First-principles data

OH-terminated AlN(0001) with H$_{2}$O replacing OH on one in four of the top Al atoms, surface O atom (bonded to 2 H and Al; donating 2 H bonds to O; level with the surface's top heavy atom; one of 3 alike) by HSE06 ΔSCF on r²SCAN+rVV10 geometries (remark: its lab check passed, but had no case like this; the slab has an unscreened polarization field; the surface is metastable, as it has a lower form) -> O 1s XPS binding energy on the vacuum scale with single-line experimental calibration 538.47 eV